Calculated properties

Rb5(NO2)(OH)4 (P1, no. 1) was studied in HSE06+D3, where its volume equals 16.5 Å³ per atom.

Ti2O2NI (P21/m, no. 11) was studied in r²SCAN, where its width of the clear window above the lowest plasmon equals 0.00 eV, its width of the hyperbolic range of photon energy equals 1.27 eV, its chroma C* equals 10, its lightness L* equals 69, its redness a* equals 5 and its yellowness b* equals 8.

TaNBr (Pmmn, no. 59) (compare: mixture) was studied in PBE, where its band gap in PBE equals 0.00 eV.

CdBeGeSe4 (I-4, no. 82) was studied in HSE06, where its calculated band gap equals 2.75 eV.

Ba2NiSi (Pmmn) was studied in r²SCAN, where its volume equals 29.7 Å³ per atom.

Zn3Te2I2 (Pmc21, no. 26) was studied in r2SCAN+D4, where its density equals 5.19 g/cm³ and its energy above competing phases equals 7 meV/atom.

KLi2BN2 (I4/mmm, no. 139) was studied in HSE06, where its volume equals 11.7 Å³ per atom.

Within r²SCAN, cuprostibite (dicopper antimonide) is found to have a resistivity at 300 K of a square wire 8 nm wide in r2SCAN of 21.6 μΩ cm.

Within r2SCAN+rVV10, defect chalcopyrite CdGa2Te4 (I-4) is found to have a formation energy of -0.44 eV per atom.

Within r2SCAN+rVV10, FeGaTe2 (C2/m, no. 12) is found to have a density of 5.66 g/cm³, an energy above competing phases of 30 meV/atom and a cohesive energy of 3.48 eV/atom.

half-Heusler ZrRhSb was studied in HSE06, where its calculated band gap equals 1.55 eV.

LiIn2SbS2 (I-4m2) (gap: HSE06, wavelength: 589, thickness: 500) was studied in r2SCAN with independent particles and HSE06's gap, at long wavelengths, where its long-wave refractive index by independent particles equals 2.81 and its long-wave birefringence by independent particles equals 0.090.

Ca2Pd2Ag (Immm, no. 71) was studied in r²SCAN, where its phonon-limited resistivity at 300 K along the best direction in r2SCAN equals 5.89 μΩ cm, its ratio of the highest to the lowest resistivity by direction in r2SCAN equals 1.65, its phonon-limited resistivity at 77 K by Ziman's formula in r2SCAN equals 1.43 μΩ cm, its rise of the phonon-limited resistivity with temperature at 300 K in r2SCAN equals 0.347 % per K, its Drude lifetime of the electrons at 300 K in r2SCAN equals 29.7 fs and its plasma energy in r2SCAN equals 4.80 eV.

Within r²SCAN, the (100) surface of TaNiB2 (Pnma) (no spin) is found to have a work function of 4.33 eV.

Within r²SCAN, ZrIn (P4/mmm, no. 123) is found to have a formation energy of -0.43 eV per atom.

In experiments on Ti3O5 (monoclinic, C2/m), the density is 4.24 g/cm³ (theoretical density) and the cohesive energy is 6.5978 eV per atom (0 K). Ti3O5 (trititanium pentaoxide) (C2/m, no. 12) was studied in r2SCAN+rVV10, where its density equals 4.40 g/cm³, its energy above competing phases equals 30 meV/atom, its cohesive energy equals 6.89 eV/atom and its states at Fermi level equals 0.36 per eV per atom.

Within r²SCAN, BaTeO3 (barium tellurite) (C2/c, no. 15) is found to have a density of 5.50 g/cm³ and a cohesive energy of 4.66 eV/atom.

Ca6PbSBr6Cl6 (R-3) (temperature: 300) was studied in Boltzmann equation in r2SCAN, where its mean lattice thermal conductivity at 300 K by the Boltzmann equation in r2SCAN equals 0.83 W/(m K).

Within linear response in LDA, InPb3 (Pm-3m, no. 221) is found to have a largest Stoner factor of 0.23.

Within r2SCAN, from the optical spectrum, Y2Cu2In (P4/mbm, no. 127) is found to have a plasma energy of the free electrons of 4.01 eV.

Within r2SCAN+rVV10, ZnBrCl (I212121, no. 24) is found to have a net magnetic moment of 0.00 μB per atom.

Within r²SCAN, Zr5GeSb3 (P63/mcm) is found to have a net magnetic moment of 0.00 μB per atom.

Within HSE06, InTeI (Pmn21, no. 31) is found to have a calculated least direct gap of 2.31 eV.

Within r2SCAN+rVV10, B2 PdBe (Pm-3m) is found to have a formation energy of -0.57 eV per atom.